{"formula": "Ir/Rh(111) at +1.5% strain, 180 °C", "xc": "RPBE", "d-band center [eV]": -2.04, "minimum exchange energy with the second layer [eV]": -0.13, "adsorption energy of CO [eV]": -1.78}
{"formula": "Pt/Ru(0001) with an interlayer of Rh and −2% strain on the slab", "xc": "VASP (RPBE)", "d-band center [eV]": -2.40, "minimum exchange energy with the second layer [eV]": 0.39, "OH scaling-relation residual [eV]": 0.26, "overpotential for the oxygen reduction reaction [V]": 0.489, "overpotential for H₂ evolution [V]": 0.12}
{"formula": "Pt/Rh/Pt(111) at −2% strain, 150 °C", "xc": "Our DFT code (PBE)", "d-band center [eV]": -2.52, "minimum exchange energy with the second layer [eV]": 0.32, "adsorbate–substrate stretch frequency of on-top CO [cm-1]": 494, "desorption temperature (T_d) [K]": 421, "degree of surface coverage by CO [ML]": 0.46}
{"formula": "Pt-covered Pd(111) at a strain of −1.3%", "xc": "VASP (RPBE)", "d-band center [eV]": -1.94, "minimum exchange energy with the second layer [eV]": 0.03, "OH scaling-relation residual [eV]": 0.31, "overpotential for the oxygen reduction reaction [V]": 0.537}
{"formula": "+1.5% strained Ir(111) at 400 °C", "xc": "RPBE", "d-band center [eV]": -2.06, "minimum exchange energy with the second layer [eV]": 0.00}
{"formula": "+1.5% strained Pd(111) at 180 °C", "xc": "VASP (RPBE)", "d-band center [eV]": -1.49, "minimum exchange energy with the second layer [eV]": 0.00, "adsorption energy of CO [eV]": -1.71, "degree of surface coverage by CO [ML]": 0.47}
{"formula": "−0.5% strained Pt3Sn/Ir/Pt(111) surface at 160 °C", "xc": "RPBE", "d-band center [eV]": -2.68, "minimum exchange energy with the second layer [eV]": 0.63, "adsorption energy of CO [eV]": -0.855}
{"formula": "Pd3Rh/Ir(111) at +1.4% strain, 50 °C", "xc": "RPBE", "d-band center [eV]": -2.21, "minimum exchange energy with the second layer [eV]": 0.16, "adsorption energy of CO [eV]": -1.63}